First-principles data

Mg2BeZn3Te6 [P3m1] / PBEsol (remark: without LO-TO splitting) / highest-frequency Γ mode without LO–TO splitting 460 cm-1
Mg4PdAl [I422] / RPA@r2SCAN / formation energy from the elements -0.31 eV atom⁻¹
monoclinic Cs₆H₄IBr [C2/m] / r2SCAN (remark: doubtful) / directional harmonic mean hole mass ⟨1/mh*⟩⁻¹ 1.531 m_0
orthorhombic NiPSe [Pmn2₁] / r2SCAN / average volume per atom 15.8 Å³/atom
tetragonal ordered Sn₀.₅Ge₀.₄Si₀.₁ [I4̄] / GFN1-xTB (tight binding) / Γ-point frequency of the computational cell's topmost phonon branch 322.9 cm-1
rhombohedral TiVC [R3̄m] / SG4 / average volume per atom 11.7 Å³/atom
trigonal tribarium diarsenide (Ba₃As₂) [P3̄m1] / PBEsol / mass density 5.133 g/cm^3 / mean nearest-neighbour distance 3.300 Å / unit-cell edge length a 5.529 Å / mean first-shell distance ⟨R⟩ for the Ba site 3.502 Å [expt.: Ba3As2 (phase not stated): density = 4.1 g/cm³ (288 K)]
rhombohedral Ca₃Zn₃BiP₂H₃ [R3] / PET-OMat-S (machine-learned potential) / average volume per atom 17.9 Å³/atom
trigonal IrAg₂CuAl₄ [P3m1], uniaxial [112̄0] strain of -1.6% / HSE06 / calculated E_gap 0.00 eV
cubic VFeCoIn [F4̄3m] / PBEsol (remark: not the ground state) / average volume per atom 12.9 Å³/atom
monoclinic Si₃C₂ [Cm], +1.6% biaxial strain in (001), no Poisson relaxation / r2SCAN / mean nearest-neighbour distance 1.872 Å / minimum distance from Si to its nearest neighbors 1.851 Å / maximum first-shell Si–neighbour separation r_max 2.367 Å
monoclinic Ta₂Li [P2₁/m], external pressure of 20 GPa / r2SCAN / average volume per atom 14.8 Å³/atom